diamond-cubic Ge [Fd-3m], Ru on Ge's site, at the measured lattice, charge -1, spin 1/2, about C3v symmetry, nucleus: Ge with 4 Ge at 2.44 to 2.45 Å, 6.1 Å from the atom with the most spin, mean of 3 alike by PBEsol on HSE06 geometries (remark: sensitive to the k-mesh; rough, as it's sensitive to the k-mesh; the isotropic part lacks core polarization) => isotropic hyperfine coupling A_iso of the ⁷³Ge nucleus -24.6 MHz, uniaxial part (A∥ − A_iso)/2 of the Ge-73 hyperfine tensor -0.31 MHz
solid In(C8H18PS2)3 (C8H18PS2 has SMILES CC(C)CP(=S)([S-])CC(C)C), molecular crystal, sp. gr. R3̄, Z(primitive) = 2 by rev-vdW-DF2 (remark: this method missed its lab check on differences between like compounds; this functional's sublimation energies depend on the pseudopotentials) => sublimation energy excluding zero-point and thermal contributions 209.6 kJ/mol, latent heat of sublimation at 298 K 206.8 kJ/mol, intermolecular cohesive energy (molecules fixed in their crystal conformation) 232.9 kJ/mol, negative of the intramolecular strain energy in the crystal -23.3 kJ/mol
the aqueous cleavage of the Si-O bond of Si(OH)2F-OH by water, 3 further explicit waters, in pure water, associative path by r2SCAN-D4/SMD//B3LYP-D4 (remark: this method missed its lab check) => G_rel of the 4th TS (Si–O bond-breaking step, 25 °C, separated reactants as reference) 32.5 kJ/mol, ΔG(separated reactants → product complex) at 25 °C -0.2 kJ/mol
α-cristobalite SiO2(101) with 4.9 single silanols per nm², reaction O-Al(NMe2)2* + NH3 → O-Al(NH2)(NMe2)* + HNMe2 (co-reactant's ligand exchange; following O-H* + Al(NMe2)3 → O-Al(NMe2)2* + HNMe2; the grafted Al is bonded to one O and one OH of the surface), 1.63 nm² cell by HSE06-D3(BJ)//r2SCAN+rVV10 (remark: not checked against measurements) => reaction energy with reactants and products at infinite separation 0.77 eV, reaction energy ΔE at the best site sampled, with reactants and products at infinite separation -0.02 eV, energy of the adsorbed products relative to the separated reactants, prior to desorption -1.10 eV, energy required to desorb the gaseous product 1.87 eV
In-Ga-O in the amorphous phase (In:Ga at. ratio 1:2), O atom (of a hydroxyl; neighbours Ga at 1.92 Å (which has 4 O), In at 2.13 Å (6 O); H at 0.976 Å; 0.98 Å from the defect) at interstitial H (charge +1; as a hydroxyl; nearest metals Ga at 2.5 Å, In at 2.6 Å, Ga at 2.7 Å, Ga at 2.8 Å and In at 3.2 Å) by LAK with a full core hole on r2SCAN geometries (remark: such values missed their lab check; a learned potential made the glass) => O K-edge absorption onset shift relative to the same atom without the defect 2.46 eV, centre-of-gravity shift of the O K-edge absorption spectrum with respect to the same atom in the defect-free cell 1.06 eV
a-HfO₂/a-InGaZnO₄ stack, Ga atom (bonded to 5 O at 1.88 to 2.05 Å; 2.4 Å from the defect's centre; 2.6 Å into the amorphous InGaZnO4 from the interface) at an O vacancy (charge +2; 0.9 Å into the amorphous InGaZnO4 from the interface) in a stack by PBEsol ΔSCF on HSE06 geometries (remark: atoms' shifts narrowly missed their lab check; one small model of the interface; includes a wider rearrangement of the stack) => core-level shift (CLS) of Ga 2p from its mean binding energy inside the pristine (defect-free) amorphous InGaZnO₄ 0.35 eV, ΔE_init(Ga 2p) relative to the mean binding energy inside defect-free a-InGaZnO₄ 0.34 eV, ΔBE(Ga 2p), final-state component, w.r.t. avg. BE inside defect-free a-InGaZnO₄ 0.01 eV
ZnSe (F-43m) with Na replacing 3.12% of the Zn atoms (6.9×10²⁰ cm⁻³), periodically repeated neutral dopants, lattice constants fixed at the undoped r2SCAN values, no SOC by r2SCAN meta-GGA (remark: not checked against measurements) => band velocity renormalization v/v_undoped at the Fermi surface (corrected for Brillouin-zone folding) 0.89, spectral weight of the band crossing EF after unfolding 84 %, Na contribution to the band at the Fermi level 0.3 %, site-projected band weight at the Fermi surface (replaced atom, before doping) 0.7 %
SiH2(NEt2)2 adsorbed on bare Cu2O(111), molecular adsorption, coverage 0.81 nm⁻² by rev-vdW-DF2//r2SCAN+rVV10 (remark: not checked against measurements; at best metastable, as a reacted form is lower in r2SCAN+rVV10) => adsorption energy E_ads (negative = exothermic) -1.45 eV
Re_Ti in a-TiSi, avg. over sites by RPBE on r2SCAN geometries (remark: not checked against measurements; a learned potential made the glass; some hops differ from the host atom's; sites were chosen for an easy hop of the host's atom) => impurity–vacancy binding energy with a neighboring V_Ti (positive values mean attraction) -0.24 eV, relative activation energy for vacancy hopping vs Ti (barrier difference less binding) 0.52 eV
Ir(CH₂CHCHCH) on Ir(100) by RPBE//rev-vdW-DF2 (remark: the same calculation in rev-vdW-DF2 missed its lab check) => energy of formation from Ir(s), CH₄(g) and H₂(g) 4.47 eV
a shorted capacitor of polar (Pca21) Hf0.5Zr0.5O2 (001) between O-ended IrO2(100) electrodes, 8 cation planes thick, ordered alloy, rutile IrO2 strained to fit the film, abrupt single-domain model, polarization counted from cubic fluorite, with 1/2 O added and 1/2 H added for each outermost cation at its top interface, polarized away from the top interface, at the interface that the polarization points away from by r2SCAN+rVV10 (remark: not checked against measurements; the film reconstructed here) => areal density of O-H bonds 2.5 per nm², shortest length of O-H bonds 0.97 Å, mean length of O-H bonds 0.98 Å
ordered PbZr₀.₅Ti₀.₅O₃ [R3m], interstitial Pd (Pdᵢ) by DD-RSH-CAM (remark: a lower state may be missing; less sure for a partly filled d or f shell; this method missed its lab check) => ε(+/0) − Ev 3.11 eV, Ec − ε(+/0) 1.31 eV
amorphous In-Ga oxide (In:Ga = 1:5), O atom (bonded to 1 In and 2 Ga; 3.20 Å from the defect) at interstitial H (charge +1; as a hydroxyl; nearest metals Ga at 2.4 Å, Ga at 2.5 Å, Ga at 2.9 Å, In at 3.0 Å and Ga at 3.1 Å) by r2SCAN meta-GGA (remark: such values missed their lab check; a learned potential made the glass; includes a lasting rearrangement of the glass) => ¹⁷O quadrupole coupling constant (C_Q) 3.94 MHz, electric field gradient asymmetry parameter 0.31
BiSbTe₃ [P2/m], Sc-on-Sb substitution (ScSb), alloy with ordered site occupancies by DD-RSH-CAM (remark: this method missed its lab check) => only stable charge state 0.00 e
InP [F4̄3m], germanium on the phosphorus sublattice at the In-core 90° Shockley partial dislocation, Burgers vector 1/6⟨112⟩, line along ⟨110⟩, glide plane (111), core structure: glide set, with the double-period reconstruction, one defect per 16.7 Å of line by r2SCAN meta-GGA => nearest-neighbour distance of Ge in the bulk, charge state -1 2.56 angstrom, Löwdin charge of Ge in the bulk, charge state -1 -0.38 e
EtSH adsorbed on fluorinated rutile GeO2(110), with 5.6 terminal F and 5.6 bridging F per nm², molecular adsorption, coverage 0.93 nm⁻² by r2SCAN+rVV10 (remark: the gap nearly closes, so it's sensitive to the cell and method) => net atoms-in-molecules (Bader) charge on the adsorbate 0.22 e, adsorption-induced vacuum level shift -0.77 eV
NH₂/NH-terminated a-Si₃N₄ with 3.4 HCl/nm² adsorbed (rearranged structure), removal of one surface atom as NH3(g), 1.16 nm² supercell by HSE06//r2SCAN+rVV10 (remark: not checked against measurements; a rebuilt layer, which a real surface needn't reach; an upper bound; one patch of a glass that a learned potential made; the starting surface has a lower form) => removal energy at the easiest site found, with any ligands taken from the surface 0.97 eV
Ni at the Mo(110)/TiN(111) coincidence interface with N-terminated TiN, 1 solute per 0.98 nm², 14:13 surface unit cell match, twist angle 0.8°, TiN strain 0.2% and -2.7% by r2SCAN meta-GGA (remark: not checked against measurements; an idealized interface, with no sites tried inside the TiN; the fracture surfaces are metastable) => free-surface segregation energy in molybdenum, solute on the Mo fracture surface, referenced to a bulk substitutional site (negative if bound) -1.14 eV
rhombohedral LaAlO3 [R-3c], N on O's site next to a vacancy of La, in its lowest form at each charge by DD-r2SCAN (remark: rough, as the host's stress is far from linear; the supercell may bias an open shell's anisotropy; not checked against measurements) => ∂E^f/∂ε_biax, (001) plane, tensile ε > 0, q = +1, EF = VBM -50 meV/%, dE_f/dε for uniaxial stress ∥ [100] (ε > 0 in tension, q = +1, EF = E_VBM, min. over orientations) -90 meV/%, maximum strain derivative of the defect formation energy over orientations, uniaxial tension along [100], charge state +1, Fermi level at the VBM 30 meV/%
Si₂N₂O [Cmc2₁], Mn-on-Si substitution (MnSi), spin state with total moment 4 μB for defect charge -1 and 5 μB for defect charge -2 by r2SCAN meta-GGA (remark: such energies were too low in their lab check) => vertical photoluminescence energy for electron capture at charge -1 1.21 eV, vertical photoionisation energy for electron release from charge state -2 3.14 eV, vertical emission energy for radiative capture of a hole by the defect in charge state -2 2.48 eV, vertical photoionisation energy for hole release from charge state -1 4.42 eV
gaseous SiMe(NCO), name: (isocyanato)(methyl)silicon by G0W0@ωB97X-D3(BJ)//ωB97X-D3(BJ) (remark: not checked against measurements) => binding energy of occupied level 9 counted down from the HOMO, degenerate levels counted once 22.9 eV, binding energy of occupied level 10 counted down from the HOMO, degenerate levels counted once 28.9 eV, binding energy of occupied level 11 counted down from the HOMO, degenerate levels counted once 34.1 eV
4H-SiC, C–C complex (Cᵢ–Cᵢ), spin state with total moment 1 μB for defect charge +1 and 0 μB for defect charge 0 by DD-r2SCAN (remark: such values missed their lab check) => vertical photoluminescence energy for electron capture at charge +1 2.08 eV, vertical photoionisation energy for electron release from charge state 0 3.05 eV, vertical emission energy for radiative capture of a hole by the defect in charge state 0 0.45 eV, vertical photoionisation energy for hole release from charge state +1 1.42 eV
amorphous multicomponent oxide with In, Ga and Zn cations in a mole ratio of 1:2:1, Zn atom (with a share of the trapped electrons; neighbours O at 1.91, 2.16 and 2.23 Å; nearest metal Ga at 2.35 Å; 2.37 Å from the defect) at interstitial H (charge -1; as a hydroxyl; nearest metals Ga at 2.2 Å, Zn at 2.4 Å, Zn at 2.5 Å, Ga at 2.5 Å and Zn at 2.6 Å) by LAK on r2SCAN geometries (remark: such values missed their lab check; a learned potential made the glass; metals trap two of the electrons, and in HSE06 such forms are almost never as stable as charge +1; includes a lasting rearrangement of the glass) => ⁶⁷Zn NQCC (C_Q) -36.0 MHz, electric field gradient asymmetry parameter 0.37
amorphous In-Ga oxide (In:Ga = 2:1), O atom (bonded to 3 In and 1 Ga; 3.11 Å from the defect) at an O vacancy (charge +2; the missing O was bonded to 2 In and 1 Ga; nearest metals Ga at 2.0 Å, In at 2.3 Å, In at 2.6 Å, Ga at 2.9 Å and Ga at 3.7 Å) by r2SCAN meta-GGA (remark: such values missed their lab check; a learned potential made the glass; the sign means little, as η is near 1) => ¹⁷O quadrupole coupling constant (C_Q) 3.21 MHz, electric field gradient asymmetry parameter 0.97
slab model of the orthorhombic Pbcn HfO₂ (011) surface (free-standing, 8 cation layers), indexed in a 4.9 × 5.7 × 5.2 Å basis, double-sided H₂O adsorption, 3 per side per 38 Å² cell by PBEsol on r2SCAN+rVV10 geometries (remark: not checked against measurements) => formation energy relative to monoclinic P21/c bulk and gas-phase H₂O at 0 K 70.6 meV per cation, polymorph energy of the bulk from which the slab was cut, measured from the monoclinic (P21/c) bulk 133.1 meV per cation
bare hexagonal La₂O₃(0001) surface, O atom (bonded to Ru, and to La of the surface; one of 3 alike) of intact adsorbed RuO4, coverage 0.83 × 10¹⁴ cm⁻² by HSE06 ΔSCF on r2SCAN+rVV10 geometries (remark: not checked against measurements; a little less sure, as it converged slowly) => O 1s core-level shift (CLS) from the line of O bound to Ru in gas-phase RuO₄ -3.93 eV
the gas-phase dissociation MoCpCl(CO) → MoCp(CO) + Cl by CCSD(T)//ωB97X-D3(BJ) (remark: not checked against measurements; some of this molecule's thresholds have a large triples correction; a ground state's spin is unsure) => BDE at 0 K 4.46 eV
wurtzite BeO [P6₃mc], B–B complex (BBe–BBe), lowest-energy structure taken separately for each charge by r2SCAN meta-GGA (remark: the pair may not be bound; not checked against measurements) => relaxation volume in charge state +2 with the Fermi level at the valence band maximum -3.4 Å3, defect relaxation volume in charge state +2 at EF = E_CBM 12.4 Å3, ∂E^f/∂ε_biax, (001) plane, tensile ε > 0, q = +2, EF = VBM 189 meV/%, dE_f/dε for uniaxial stress ∥ [100] (ε > 0 in tension, q = +2, EF = E_VBM, min. over orientations) 70 meV/%, maximum strain derivative of the defect formation energy over orientations, uniaxial tension along [100], charge state +2, Fermi level at the VBM 74 meV/%
Pt₂Si [I4/mmm], free-standing (001) slab, 1.29 nm thick,, 9-atomic-layer slab with two Si-terminated surfaces by PBEsol on rescaled r2SCAN geometries (remark: this method missed its lab check on elements' work functions) => work function Φ 4.90 eV
Si [Fd3̄m], Si-site Cr at a full 60° dislocation, Burgers vector 1/2⟨110⟩, line along ⟨110⟩, glide plane (111), core structure: glide set, with a 5/7 ring and its core atoms paired along the line, one defect per 15.4 Å of line by r2SCAN meta-GGA => nearest-neighbour distance of Cr in the bulk, charge state 0 2.41 angstrom, Löwdin charge of Cr in the bulk, charge state 0 0.72 e, Hirshfeld moment on the Cr atom in the bulk crystal (q = 0) 2.75 Bohr magnetons, bulk defect relaxation volume (q = 0) 3.4 Å3
Ga-Zn-O in the amorphous phase (Ga:Zn at. ratio 1:5), O atom (bonded to 1 Ga and 3 Zn; 3.20 Å from the defect) at an O vacancy (charge +2; the missing O was bonded to 4 Zn; nearest metals Zn at 2.1 Å, Zn at 2.4 Å, Zn at 2.5 Å, Zn at 2.5 Å and Zn at 3.0 Å) by LAK on r2SCAN geometries (remark: such values missed their lab check; a learned potential made the glass) => ¹⁷O quadrupole coupling constant (C_Q) 3.20 MHz
ordered Hf₀.₅Zr₀.₅O₂ [Pc], C–Sr complex (CO–SrHf), polar orthorhombic phase, Hf and Zr in alternate (001) planes, charge -2, at a 4-fold site of O, C1 symmetry, local vibrational mode: the only one, an asymmetric Zr-C-Hf stretch by r2SCAN meta-GGA => fraction of the mode's kinetic energy localized on the defect's C atom 0.86